Si (silicon), complex formed by substitutional Pt and substitutional Zn (Pt$_\text{Si}$–Zn$_\text{Si}$), charge -1, spin 1/2, about Cs symmetry, nucleus: Si with 4 Si at 2.35 to 2.36 Å, 5.9 Å from the atom with the most spin, mean of 2 alike by PBEsol on HSE06 geometries (remark: sensitive to the k-mesh) → atomic spin population (Voronoi partitioning) 0.014 electrons
Ru(EtCp) adsorbed on Ru(10-15) precovered with 11.8 O per nm², supercell area of 1.35 nm² by optB88-vdW//rev-vdW-DF2 (remark: the same calculation in rev-vdW-DF2 missed its lab check on clean surfaces; the search may have missed a lower arrangement of the layer) → formation energy, ΔE$_{form}$, using solid Ru, CH$_{4}$ gas and H$_{2}$ gas as references 5.75 eV
a-In–Ga–Zn–O with cation ratio In:Ga:Zn = 5:1:6, O atom (bonded to 2 In and 1 Ga; 1.58 Å from the defect) at interstitial H (charge +1; as a hydroxyl; nearest metals Zn at 2.4 Å, Zn at 2.4 Å, In at 2.6 Å, Ga at 2.7 Å and In at 2.9 Å) by DFT (r2SCAN) (remark: not checked against measurements; a learned potential made the glass; without the cell's charged background, about 0.2 eV higher per unit of positive charge; with the core hole its sign may differ) → initial-state oxygen 1s core-electron binding energy minus its mean value in the film without defects 0.72 eV, O 1s BE shift (initial state only, same atom, defective minus pristine) 0.43 eV
pristine Pt(111), ordered monolayer of the alcohol C4H10O (R-OH → RO* + ½ H2, R = butyl), molecular coverage 5 nm⁻², 1 per periodic cell by rev-vdW-DF2 (remark: this kind of calculation missed its lab check; such changes were mostly too negative) → work-function modification Δϕ due to the coating -1.31 eV
cassiterite (tin dioxide), complex formed by In substituting for Sn and N substituting for O (In$_\text{Sn}$–N$_\text{O}$), charge +3, spin 1/2, about C1 symmetry, nucleus: Sn with 6 O at 2.02 to 2.35 Å, 3.38 Å from the atom with the most spin by DD-PBE0 on HSE06 geometries → atomic spin population (Voronoi partitioning) 0.002 electrons
gaseous Co(allyl)(CO)2, name: (allyl)dicarbonylcobalt by G0W0@ωB97X-D3(BJ)//ωB97X-D3(BJ) (remark: not checked against measurements) → vertical ionization energy from occupied level 7 (counted from the HOMO, degenerate levels as one) 14.6 eV, vertical ionization energy from occupied level 8 (counted from the HOMO, degenerate levels as one) 15.0 eV, vertical ionization energy from occupied level 9 (counted from the HOMO, degenerate levels as one) 15.6 eV, vertical ionization energy from occupied level 10 (counted from the HOMO, degenerate levels as one) 15.8 eV, vertical ionization energy from occupied level 11 (counted from the HOMO, degenerate levels as one) 16.7 eV, vertical ionization energy from occupied level 12 (counted from the HOMO, degenerate levels as one) 18.6 eV
SrTiO$_{3}$/CaTiO$_{3}$ superlattice (perovskite structure, (001) orientation), 1 and 3 cation planes in turn, stress-free, space group Pmc21, pseudocubic axes a ≤ b, single domain at 0 K and fixed strain by DFT (LDA) (remark: the same calculation in r2SCAN+rVV10 missed its lab check; the cell is polar, so this may be a frozen ferroelectric's response; omits the quantum motion that keeps real SrTiO3 non-polar) → dielectric constant κ normal to the layers, averaged over the field range ±1 MV/cm 148, induced polarization P$_{ind}$ (1 MV/cm, E ⊥ layers) 13.05 μC cm⁻², volumetric energy density on charging to 1 MV cm⁻¹ perpendicular to the layer planes 5.67 J/cm³
(110) ZnF$_{2}$ with one additional ZnF$_{2}$ unit, reaction Zn(OCH3)* + F* → ZnF(OCH3)(g) at the added Zn atom (originally bonded to 5 F), 1.65 nm² supercell by r2SCAN+rVV10 (remark: not checked against measurements) → desorption energy (E$_{des}$) of the etch product 2.84 eV
gaseous InMe2(OCH2CF3), name: dimethyl(2,2,2-trifluoroethoxo)indium by G0W0@ωB97X-D3(BJ)//ωB97X-D3(BJ) (remark: not checked against measurements) → vertical ionization energy from occupied level 14 (counted from the HOMO, degenerate levels as one) 16.8 eV, vertical ionization energy from occupied level 15 (counted from the HOMO, degenerate levels as one) 18.5 eV, vertical ionization energy from occupied level 16 (counted from the HOMO, degenerate levels as one) 20.1 eV, vertical ionization energy from occupied level 17 (counted from the HOMO, degenerate levels as one) 21.8 eV, vertical ionization energy from occupied level 18 (counted from the HOMO, degenerate levels as one) 21.9 eV, vertical ionization energy from occupied level 19 (counted from the HOMO, degenerate levels as one) 22.0 eV
hydroxylated ZrO$_{2}$($\bar{1}$11) of the monoclinic phase, with 2.3 terminal and 2.3 bridging OH groups and 2.3 H$_{2}$O per nm², reaction O-H* + Si2Cl6 → O-Si(SiCl3)Cl2* + HCl (first ligand exchange; SiCl3 = trichlorosilyl), cell area 1.33 nm² by r2SCAN+rVV10 (remark: this method missed its lab check on barriers; a higher saddle may lie on the way; other bonds change too; the saddle covers only a later part of the step; the saddle covers only part of the step) → reverse barrier from the adsorbed products 0.04 eV
OH-bearing amorphous SiO$_{2}$ in reconstructed form, with HF added at 0.7 per nm², recoil ejection of SiF(OH) from the surface, 15.68 eV kick of the SiF(OH) group as a whole away from the surface along its normal, attached through 2 Si-O bonds, Si 2.58 Å below the topmost atom, 1.45 nm² cell at 0 K, one trajectory, fragment = kicked atoms with any co-departing ligands, minus dropped ones by r2SCAN molecular dynamics (remark: a learned potential made the glass) → restoring force on the departing fragment at 154.25 fs -0.80 eV/Å, restoring force on the departing fragment at 191.75 fs 1.34 eV/Å
Ni$_{2}$Al$_{3}$ [No. 164], interstitial S (S$_\text{i}$) diffusion, resting configuration: S substituting for Ni, displaced Ni atom pushed off its site, maximum-diffusivity direction within the (001) plane, P_S$_{2}$ = 1 bar, dilute solution assumed, no compound formed by r2SCAN+rVV10 + harmonic transition-state theory on rescaled r2SCAN geometries and vibrations (remark: not checked against measurements; the lowest interstitial has a host atom off its site, which may take a high barrier to reach; in the undisturbed crystal it would dissolve less, bind to vacancies more strongly and perhaps move faster; one saddle of the network is mostly a move of host atoms, with an assumed prefactor; reaching this path from the most stable site may cost more) → common logarithm of the permeability coefficient in atoms per metre per second at 100 °C 0.0, common logarithm of the permeability coefficient in atoms per metre per second at 400 °C 7.9, common logarithm of the permeability coefficient in atoms per metre per second at 800 °C 11.5
ordered AlSb$_{0.75}$As$_{0.25}$ [No. 215], C at an interstitial site (C$_\text{i}$), alloy with an ordered atomic arrangement by DD-RSH-CAM (remark: a lower state may be missing; a charge may not be stable; the guest may have taken a host atom's site; this method missed its lab check) → max. stable charge state q 2 e
clean (10$\bar{1}$0) surface of GaN, surface Ga atom (bonded to 3 N, and to Cl of the adsorbate; 0.1 Å below the adsorbate-free surface's top heavy atom) beside reacted AlCl3 (split into AlCl2 (on Ga and N) and Cl (on Ga)), adsorbate coverage of 1.01 per nm² by HSE06 ΔSCF on r2SCAN+rVV10 geometries (remark: its lab check passed, but had no case like this; other products may be lower) → Ga 2p3/2 relative binding energy (substrate line set to zero) 1.08 eV
polar orthorhombic (Pca21) Hf$_{0.5}$Zr$_{0.5}$O$_{2}$ with Sc on 3.12% of the cation sites and F on 1.56% of the anion sites, zero pressure, one Zr$_{16}$Hf$_{15}$ScO$_{63}$F SQS by DFT-PBEsol (remark: not checked against measurements) → Hill average of the bulk modulus, K$_{H}$ 212 GPa, shear modulus (Voigt–Reuss–Hill average) 107 GPa
water-induced Al–N bond scission in aqueous AlCl2(H2O)-NH2 (a molecular model of AlN), neat H₂O, hydrolytic route, 3 added explicit H₂O by ωB97M-V/C-PCM//B3LYP-D4 (remark: this method missed its lab check; includes the metal's uptake of water; the metal may hold too few waters) → ΔG$_{RC}$ relative to isolated reactants (T = 25 °C) -19.2 kJ/mol, ΔG(separated reactants → TS) at 25 °C for Al–N rupture 26.1 kJ/mol, relative free energy of the product complex (PC) at 25 °C, with the sum of the isolated reactants set to zero -24.8 kJ/mol
cleavage of Al(CH$_{3}$)I* into Al(CH$_{3}$)* and I* on Al/Cu-terminated η2-CuAl(001) (setting with b shortest and a longest) by r2SCAN+rVV10//rev-vdW-DF2 (remark: the same calculation in rev-vdW-DF2 missed its lab check; the saddle has no imaginary mode on a rigid slab) → E$_{a}$ from the adsorbed reactant 0.25 eV
Pca2_1 Hf$_{0.5}$Zr$_{0.5}$O$_{2}$ (011) slab in vacuum (8 cation layers), P$_{s}$ along c, interleaved Hf and Zr atomic layers, double-sided H$_{2}$O adsorption, 3 per side per 37 Å² cell by one-shot HSE06 on r2SCAN+rVV10 orbitals and geometries (remark: the same calculation in r2SCAN+rVV10 missed its lab check; includes the effect of the field from its faces' net charge; the bare film is only metastable) → reaction energy per H$_{2}$O taken up by the bare film (negative if exothermic) -1.222 eV
CoF2(110), reaction Co* + 2 F* + HCl(g) → Co vacancy + CoFCl(g) + HF(g) at a top Co atom (originally bonded to 5 F), 1.25 nm² cell by RPBE//r2SCAN+rVV10 (remark: r2SCAN+rVV10 missed its lab check on which materials etch; its electronic state is in doubt) → overall ΔE per removed atom 1.49 eV
GaAs (gallium arsenide), complex formed by Si substituting for Ga and the Ga vacancy (Si$_\text{Ga}$–V$_\text{Ga}$), charge -1, spin 1/2, about C1 symmetry, nucleus: Si with 4 As at 2.35 to 2.41 Å, part of the defect, 4.67 Å from the atom with the most spin by hybrid DFT (HSE06) → atomic spin population (Voronoi partitioning) -0.001 electrons, p-orbital spin population in the atom's PAW sphere -0.001 electrons
amorphous In-Ga oxide (In:Ga = 1:2), 108 O atoms, defect-free, quenched sample 5 by LAK on r2SCAN geometries (remark: such values missed their lab check; a learned potential made the glass) → absolute oxygen-17 quadrupolar coupling C_Q averaged over all oxygen atoms 4.13 MHz, mean oxygen-17 quadrupolar coupling magnitude C_Q for the 82 atoms with 3 metal nearest neighbours 4.60 MHz, mean oxygen-17 quadrupolar coupling magnitude C_Q for the 25 atoms with 4 metal nearest neighbours 2.53 MHz
a-In–Ga–Zn–O with cation ratio In:Ga:Zn = 2:3:1, O atom (bonded to 2 In, 1 Ga and 1 Zn; 3.55 Å from the defect) at an O vacancy (charge +2; the missing O was bonded to 2 In, 1 Ga and 1 Zn; nearest metals In at 2.0 Å, Zn at 2.0 Å, In at 2.4 Å, Ga at 2.6 Å and Ga at 3.6 Å) by DFT (r2SCAN) (remark: not checked against measurements; a learned potential made the glass; without the cell's charged background, about 0.2 eV higher per unit of positive charge; with the core hole its sign may differ) → initial-state oxygen 1s core-electron binding energy minus its mean value in the film without defects 0.28 eV, O 1s BE shift (initial state only, same atom, defective minus pristine) 0.21 eV
pristine W(110), C atom (bonded to H and 2 C, and to 2 W of the surface; one of 3 alike) of intact adsorbed (benzene)(1,3-cyclohexadiene)ruthenium, adsorbate coverage of 0.88 per nm² by PBEsol ΔSCF on r2SCAN+rVV10 geometries (remark: its lab check passed, but had no case like this; partly dissociated, with a bond stretched by over 18%) → C 1s core-level binding energy relative to E$_{F}$ (calibrated against one experimental peak) 284.46 eV
near-interface V_O for SiO$_{2}$ on polar 4H-SiC faces, model 3, depth 5.3 Å in a-SiO$_{2}$ from interface 1, on Si-face 4H-SiC (0001), site with 2 Si bonds by HISS (remark: one site in one model; a metastable level in HSE06; not converged with the cell's size; the same calculation in HSE06 missed its lab check) → defect level (+2/+1) above E$_{V}$ of 4H-SiC 2.48 eV